DFT results

DFT (LDA) gives wurtzite AlN alloyed with Lu at 33.3% of the cation sites ((0001) growth plane, +2% biaxial strain, disorder represented by a single quasi-random Al₃₂Lu₁₆N₄₈ supercell) (remark: the same calculation in r2SCAN+rVV10 missed its lab check) an electronic dielectric constant in the basal plane of 5.46 and an ε∞ parallel to c of 5.72.
DFT (LDA) predicts that Li and Si co-doped wurtzite AlN (8.33% and 16.7% of cation sites, respectively) (zero stress, one Al₃₆Si₈Li₄N₄₈ special quasirandom structure (SQS)) (remark: the same calculation in r2SCAN+rVV10 missed its lab check) has an electronic dielectric constant in the basal plane of 4.50 and an ε∞ parallel to c of 4.70.
r2SCAN+rVV10 predicts that wurtzite AlN alloyed with Dy at 16.7% of the cation sites (zero stress, one Al₄₀Dy₈N₄₈ special quasirandom structure (SQS)) (remark: this method missed its lab check) has an electronic dielectric constant in the basal plane of 4.77 and an ε∞ parallel to c of 4.90.
r2SCAN+rVV10 predicts that wurtzite Al₀.₈₃Sc₀.₁₇N alloyed with Lu at 8.33% of the cation sites (zero stress, one Al₃₆Sc₈Lu₄N₄₈ special quasirandom structure (SQS)) (remark: this method missed its lab check) has an electronic dielectric constant in the basal plane of 4.81 and an ε∞ parallel to c of 5.03.
r2SCAN+rVV10 predicts that wurtzite AlN doped with Be on 18.8% of cation sites and charge-compensated by vacancies on 6.25% of the N sites (zero stress, one Al₃₉Be₉N₄₅ special quasirandom structure (SQS)) (remark: this method missed its lab check) has an electronic dielectric constant in the basal plane of 4.17 and an ε∞ parallel to c of 4.37.
hybrid DFT (HSE06) predicts that Ge-doped wurtzite AlN with Ge on 6.25% of cation sites and charge-compensating vacancies on 2.08% of cation sites (zero stress, one Al₄₄Ge₃N₄₈ special quasirandom structure (SQS)) (remark: the same calculation in r2SCAN+rVV10 missed its lab check) has an electronic dielectric constant in the basal plane of 4.19 and an ε∞ parallel to c of 4.36.
r2SCAN+rVV10 gives Ga and La co-doped wurtzite AlN (4.17% and 4.17% of cation sites, respectively) (zero stress, one Al₄₄Ga₂La₂N₄₈ special quasirandom structure (SQS)) (remark: this method missed its lab check) an electronic dielectric constant in the basal plane of 4.49 and an ε∞ parallel to c of 4.63.
r2SCAN+rVV10 gives Zn and Ti co-doped wurtzite GaN (16.7% and 16.7% of cation sites, respectively) (zero stress, one Ga₃₂Zn₈Ti₈N₄₈ special quasirandom structure (SQS)) (remark: this method missed its lab check) an electronic dielectric constant in the basal plane of 6.17 and an ε∞ parallel to c of 6.41.